crystal, space group, system, functional, remark, result
ordered Ga0.75Al0.25P, "P3m1, No. 156", "Ni_Al (site 1 of 2), 1 in 6", DFT-HSE06, -, calculated widest gap near the Fermi level 0.661 eV; calculated gap between filled and empty levels 0.554 eV; net spin moment of the cell 3 μB; largest spin moment on one atom 1.455 μB
Mo3Nb (0001), "R-3m, No. 166", 3.7 Å film, DFT-r2SCAN, -, density of states within about 0.2 eV of the Fermi level 0.862 states/eV per atom
AlHf2Si2 (100), "Immm, No. 71", 7.7 Å film, DFT-PBEsol, -, surface energy 1.97 J/m2
ilmenite-type CuO3V, "R-3, No. 148", -, GW (G0W0@HSE06), -, calculated band gap 0.87 eV
C3Nb4TaV, "P3m1, No. 156", -, TM, -, density of states within about 0.4 eV of the Fermi level 0.477 states/eV per atom
Ti3Nb, Amm2, "(010) surface, 6.3 Å film", SevenNet-l3i5 (machine-learned potential), doubtful, surface energy 1.48 J/m2
B4WY (010), "Pbam, No. 55", 5.8 Å film, r2SCAN+D3(BJ), -, surface energy 3.02 J/m2
Nb2Ni3Rh3, "Pmmm, No. 47", "neutral Ni_Rh (site 1 of 3), 32-atom cell", rev-vdW-DF2, -, density of states within about 0.4 eV of the Fermi level 0.581 states/eV per atom